Calculated properties

Mg4ScZn5 (space group P4/mmm) was studied in PBEsol, where its volume equals 17 Å³ per atom.
orthorhombic lutetium scandium oxide (LuScO₃) (space group Pnma, No. 62) was studied in r2SCAN+rVV10, where its volume equals 12 Å³ per atom.
Within SevenNet-l3i5 (machine-learned potential), trigonal BaTiAsPO₈ (space group P3, No. 143) is found to have a volume of 15 Å³ per atom.
monoclinic NbCrB₂ (space group Pm, No. 6) was studied in MACE-MPA-0 (machine-learned potential), where its volume equals 10 Å³ per atom.